monoclinic HfSn$_{3}$O$_{8}$ [C2/m] by PBEsol -> mean electron mass 0.26 m_e
tetragonal Sr$_{5}$Ge$_{3}$H [I4/mcm], constrained to the Ca$_{5}$Ge$_{3}$H lattice by PBE (remark: doubtful) -> density of states within about 0.4 eV of the Fermi level 0.458 states/eV per atom
hexagonal ordered Ta$_{0.5}$Nb$_{0.5}$C [P$\bar{6}$m2], ε$_{biax}$ = +1.6% in the (0001) plane by r2SCAN -> volume 13 Å³/atom
monoclinic VCuI$_{2}$F [C2/m], P = 6 GPa by HSE03 (remark: doubtful: differences from other cells or methods may come from unequal k-meshes, smearings or other settings) -> largest spin moment on one atom 2.020 μB